Calculated properties

orthorhombic Hf2SrBaO6 in Pmm2; GGA-PBE; unit cell dimension a 4.176 Å; unit-cell parameter b 5.910 Å; cell parameter along the c axis 5.913 Å; volumetric mass density 7.714 g/cc; average nearest-neighbor distance 2.244 Å; shortest center-to-vertex distance in the Ba coordination polyhedron 2.948 Å
cubic GaPtMn in F-43m, on the lattice of MnPtSb; r²SCAN; magnetization M 1.46 Bohr magnetons per atom; vs experiment: unstrained GaPtMn (C1_b half-Heusler, F-43m): saturation moment per atom 1.06 μB